Simulation summary

| compound | symmetry | functional | result |
|---|---|---|---|
| N8 Pb1 Si5 | #166 | r²SCAN | static dielectric constant 15.7 |
| Mo1 Se1 Te1 | #164 | PBE+D3(BJ) | volume 21.8 Å³ per atom |